Computed values

Substitutional Sn adjacent to substitutional Pt in diamond cubic Si (charge +1, spin 1/2, about Cs symmetry, nucleus: Si with 3 Si at 2.34 to 2.36 Å and 1 Pt at 2.35 Å, with the most spin) was studied in PBEsol on HSE06 geometries (remark: the isotropic part lacks core polarization), where its isotropic part of the ²⁹Si hyperfine tensor equals -40.2 MHz and its anisotropic ²⁹Si hyperfine constant b (A∥ = a + 2b) equals -20.4 MHz.

Interstitial Rh in 4H-SiC (space group P63mc) (4H polytype, charge 0, spin 1/2, about C1 symmetry, nucleus: Si with 3 C at 1.84 to 1.99 Å and 1 Rh at 2.14 Å, 2.66 Å from the atom with the most spin) was studied in PBEsol on HSE06 geometries (remark: the isotropic part lacks core polarization), where its isotropic part of the ²⁹Si hyperfine tensor equals -29.8 MHz and its anisotropic ²⁹Si hyperfine constant b (A∥ = a + 2b) equals -5.08 MHz.

Within HSE06, Cu at an interstitial site adjacent to substitutional Ga on the Si site in low quartz (SiO2) (charge -1, spin 1/2, about C1 symmetry, nucleus: Si with 4 O at 1.64 to 1.72 Å and 1 Cu at 2.34 Å, 2.34 Å from the atom with the most spin) (remark: this charge is never the stable one; the isotropic part lacks core polarization) is found to have an isotropic part of the ²⁹Si hyperfine tensor of -300 MHz and an anisotropic ²⁹Si hyperfine constant b (A∥ = a + 2b) of -21.1 MHz.